DFT results

wurtzite GaN, nitrogen-site phosphorus paired with nitrogen-site sulfur, C1 geometry, q = +1 | RPBE at r2SCAN's lattice | average P–Ga bond length over 4 bonds to the defect P: 2.196 Å